| Formula | Symmetry | System | Method | Remark | Result |
|---|---|---|---|---|---|
| reaction of H2O with Si(SiH3)(OSiH3)3 in water to give SiH3(OH) and Si(OH)(SiH3)(OSiH3)2 | - | undissociated solutes at 1 mol L⁻¹ in pure water, no explicit solvent molecules | ωB97M-V/C-PCM//B3LYP-D4 | checked against only a few measurements | Gibbs free energy change for the reaction at 25 °C 8.4 kJ/mol |
| Mo (molybdenum) | Im-3m, #229 | freestanding (111) thin film (t = 0.18 nm), 2 monolayers | r²SCAN | magnetic here, unlike the bulk, perhaps spuriously | relaxed interlayer spacing d_1,2 (layers numbered from the top) 0.595 angstrom |
| Si(111), with one H on each top Si atom, then modified (added HF: 0.9 per nm²) | - | recoil ejection of F from the surface, kick along the outward normal to the F atom, which has 1 F-Si bond to the surface and is outermost, 1.15 nm² cell at 0 K | RPBE on r2SCAN geometries | the same calculation in r2SCAN missed its lab check on differences between elements' cohesive energies | vertical dissociation energy for removing a neutral fluorine atom at fixed geometry 5.58 eV |
| gaseous WO2(OH)2⁻ | - | doublet, anion of: dihydroxodioxotungsten | ωB97X-D3(BJ) | - | minimum Hirshfeld spin population on an OH ligand 0.06; max. Hirshfeld spin on one OH ligand 0.07 |
| a free-standing (001) film of 5 cation layers cut from β (C2/m) Ga2O3 | - | indexed on a 12.2 × 3.0 × 5.8 Å cell, bare | one-shot HSE06 on r2SCAN+rVV10 orbitals and geometries | not checked against measurements | surface energy σ (mean of both faces) 1.34 J/m2; energy relative to the bulk β (C2/m) phase 311.0 meV per cation |
| N_O in amorphous In-Ga-Zn-O (In:Ga:Zn = 3:1:2) | - | at the oxygen site with four indium nearest neighbours at 2.10, 2.18, 2.21 and 2.27 Å prior to defect formation | HSE | a learned potential made the glass; not checked against measurements, and a related check on crystals missed; the RPA puts such levels lower in energy; one site in one model; includes a lasting rearrangement of the glass | (+1/−1) CTL below the CBM 0.66 eV |
| Al3Ni2Y | P6/mmm, #191 | crystal structure from r2SCAN | LAK | - | ballistic-limit conductance per cross-sectional area, current crossing the (0001) plane 0.457 ×10¹⁵ S/m²; ballistic-limit conductance per cross-sectional area, current crossing the (10-10) plane 0.381 ×10¹⁵ S/m²; ballistic-limit conductance per cross-sectional area, current crossing the (11-20) plane 0.379 ×10¹⁵ S/m²; ballistic-limit conductance per cross-sectional area, current crossing the (10-11) plane 0.467 ×10¹⁵ S/m² |
| Nb/N co-substituted polar orthorhombic ZrO2, Nb at 12.5% of the cation sublattice and N at 6.25% of the anion sublattice | - | unstressed, one Zr28Nb4O60N4 special quasi-random structure, single-domain, long axis labelled 1, positive 3 along the polarization relative to the fluorite parent phase | r²SCAN | not checked against measurements | piezo coefficient d33 -1.1 pm/V; piezo coefficient d31 -5.9 pm/V; piezo coefficient d32 -3.4 pm/V; piezo coefficient d15 -5.5 pm/V; piezo coefficient d24 10.1 pm/V; d33,f (clamped film, along c) -3.65 pm/V |
| NO on amorphous Al2O3 bearing 7.2 nm⁻² F | - | not dissociated, surface concentration 0.90E14 cm-2 | r2SCAN+rVV10 | one small patch, and a learned potential made the glass; the surface is metastable, as it has a lower form | surface distortion energy 0.09 eV; ΔE_def of the adsorbate 0.00 eV; adsorbate-slab interaction energy, excluding deformation energies -0.64 eV; non-local dispersion part of the adsorption energy -0.10 eV; ZPE change on adsorption 0.04 eV; highest adsorbate harmonic frequency 1992 1/cm |
| clean GaN(0001) with N adatoms | - | reaction 2 N (adatoms) → N2(g) (desorption of a group V dimer) at two adatoms in neighbouring hollows (bare N and bare N), not counting the cost of moving one adatom there from the 2×2 pattern, 1.05 nm² cell | r2SCAN+rVV10 | - | difference in zero-point energy between the separated products and the reactant state (products minus reactant) -0.08 eV |
| gaseous Mg(O2CH) | - | name: (formato)magnesium | ωB97M-V//ωB97X-D3(BJ) | - | weight of Mg-centered 3s orbitals in the relaxed anion's excess-electron orbital 79 %; weight of O-centered 2p orbitals in the relaxed anion's excess-electron orbital 6 %; proportion of the additional electron's orbital in the relaxed negative ion not described by the free atoms' occupied shells 12 %; root-mean-square radius of the excess electron's orbital at the optimized anion geometry 2.3 angstrom |
| Al3Ni2La5 | Cmcm, #63 | r2SCAN-optimized geometry with lattice parameters b < c < a | r2SCAN+SOC | - | ⟨vF⟩ 2.13 ×10⁵ m/s |
| monoclinic HfO2 | P21/c | Si on Hf's site next to interstitial O, charge -2, at a 3-fold site of O, C1 symmetry, local vibrational mode: the 3rd highest of 3 | r²SCAN | may lie within the host's longitudinal optical band | squared amplitude of the normalised mass-weighted eigenvector on one O atom at a distance of 1.67 Å from the defect Si 0.29; squared amplitude of the normalised mass-weighted eigenvector on one O atom at a distance of 1.65 Å from the defect Si 0.25; proportion of the vibrational mode's kinetic energy localised on the silicon of the defect 0.23; squared amplitude of the normalised mass-weighted eigenvector on one O atom at a distance of 1.64 Å from the defect Si 0.06; fractional contribution to the kinetic energy of the mode from one oxygen atom located 2.42 Å from the defect oxygen 0.03 |
| anatase-phase TiO2 with 1 La substituted for Ti and 1 Li inserted interstitially in a cell of 8 formula units | - | most favorable arrangement found, P1 symmetry, no external stress, a ≤ b in the ideal anatase frame | r2SCAN+rVV10 | not checked against measurements | a 3.801 angstrom; b-axis lattice constant 3.891 angstrom; lattice parameter c 10.228 angstrom; V per formula unit 37.81 Å^3; max(abs(α − 90°), abs(β − 90°), abs(γ − 90°)) 0.4 ° |
| bond scission of adsorbed CH3CH(CH3)NCHCNC(CH3)CH3 that gives CH3CH(CH3)NCHCNC(CH2)CH3* and H* on nickel (111) | - | - | harmonic transition-state theory on r2SCAN+rVV10//rev-vdW-DF2 | the same calculation in rev-vdW-DF2 missed its lab check on barriers; its magnetic state may differ from rev-vdW-DF2's | log10 of the reverse rate coefficient in s⁻¹ per surface site at 300 °C, for unit coverages of the reacting species 6.0 |
| amorphous Si28B6P4O75 (BPSG, 3 B : 2 P : 14 Si) | - | reaction Si-O + HF → Si-F + H-O of one molecule with one Si-O bond, single typical site: bond length 1.62 Å, Si under attack with 4 O neighbors, departing O with 2 Si neighbors and a bond angle of 143° | r2SCAN on r2SCAN+rVV10 geometries | not checked against measurements; the glass is a bond-switching model | pre-reactive complex energy relative to the separated reactants (free molecule and empty glass) -0.17 eV |
| TiN(100) (clean surface) | - | reaction RuO4 → RuO4* (between the inhibitors) at a full inhibitor layer of acetylacetone (enol) (bound by Hacac → C5H7O2* + ½ H2; 3.4 per nm²), in-plane cell area 1.78 nm² | r2SCAN+rVV10 | not checked against measurements; the top may be a constrained point on the way into the layer | apparent barrier (transition state vs. separated reactants) -0.87 eV |
| amorphous Ga-Zn oxide (Ga:Zn = 2:1) | - | O atom (of those within 4 Å) whose 1s level changes most at an O vacancy (charge +2) | HSE06 ΔSCF on r2SCAN geometries | not checked against measurements; a learned potential made the glass; some sites include a lasting rearrangement of the glass | O 1s ΔBE spread (1σ over 6 sites) 0.40 eV |
| amorphous phase of In-Ga-Zn-O with 1:3:2 cation stoichiometry | - | O atom (bonded to 2 Ga and 1 Zn; 3.22 Å from the defect) at an O vacancy (charge +2; the missing O was bonded to 3 Ga; nearest metals Ga at 1.7 Å, Ga at 1.9 Å, Zn at 3.1 Å, Zn at 3.3 Å and Ga at 3.4 Å) | r²SCAN | not checked against measurements; a learned potential made the glass; includes a lasting rearrangement of the glass; without the cell's charged background, about 0.2 eV higher per unit of positive charge; with the core hole its sign may differ | initial-state O 1s core-level shift (CLS) from the mean O binding energy in the defect-free film -0.24 eV; initial-state O 1s core-level binding energy shift relative to the same atom in the defect-free structure -0.10 eV |
| Ti(CH3CH(CH3)O)2 adsorbed on Si-terminated C54-TiSi2(111) | - | - | optB88-vdW//rev-vdW-DF2 | the same calculation in rev-vdW-DF2 missed its lab check | ΔE_form (ref. Ti(s), CH4(g), H2O(g), H2(g)) 0.44 eV |
| amorphous phase of In-Ga-Zn-O with 2:1:2 cation stoichiometry | - | O atom (bonded to 1 In and 3 Zn at 1.99 to 2.20 Å), pristine, quenched model 1 | LAK on r2SCAN geometries | such values missed their lab check; a learned potential made the glass | ¹⁷O quadrupolar coupling constant C_Q -1.38 MHz |
| Ru (ruthenium metal) | P6_3/mmc, #194 | atomic oxygen adsorbed on the (0001) surface, O adsorption at the close-packed B ledge (triangular riser), binding to 2 Ru in the edge row, line density 1/(8.1 Å), unreconstructed (01-19) vicinal face, terraces of mean width 10.5 Å bounded alternately by A and B ledges | GGA-PBEsol | converged only to about 0.04 eV | WF shift vs. the pristine surface 0.18 eV |
| H-covered Ge(001)-2×1 | - | reaction BCl3(g) + H* → BCl2* + HCl(g) (exchange with a surface group; the two bonds swap partners) at a surface Ge atom, 2.56 nm² cell | rev-vdW-DF2//r2SCAN+rVV10 | not checked against measurements | barrier height referenced to the adsorbed state 1.30 eV; apparent activation energy (TS relative to the separated reactants) 1.01 eV; Ea,rev (from adsorbed products) 0.70 eV; overall activation energy, largest rise from any state to a later one, with desorption included 1.30 eV |
| the aqueous cleavage of the Ga-P bond of Ga(OH)2(H2O)-PH2 (a cluster model of GaP) by acid hydrolysis with H3O⁺ | - | no further explicit waters, etchant at 1 mol/L, hydrolysis | DLPNO-CCSD(T)/CBS//B3LYP-D4 plus ωB97M-V/SMD solvation | this method missed its lab check; includes the metal's uptake of water; the metal may hold too few waters; with so few waters the separated reactants lie too high, so the etchant seems too reactive | relative Gibbs energy of the pre-reactive complex (25 °C, separated reactants as zero) -60.4 kJ/mol; Gibbs energy of the first transition state relative to the separated reactants (2 H transfers, 25 °C) 25.9 kJ/mol; relative Gibbs free energy of the intermediate at 25 °C (bond not yet cleaved, nothing new on the metal centre apart from water, separated reactants = 0) -45.3 kJ/mol; free energy of the second transition state (Ga–P bond breaking) relative to the isolated reactants at 25 °C -38.7 kJ/mol; G(product complex) − G(separated reactants) at 25 °C -44.5 kJ/mol |